Calculations on AuAg3Ca2Ge2S8 (space group #3) with SCAN+rVV10 (remark: doubtful: it includes the strain energy of another functional's geometry) yield a mixing energy relative to CaAg2GeS4 and CaAu2GeS4 in the I222 structure of 4.645 meV per atom.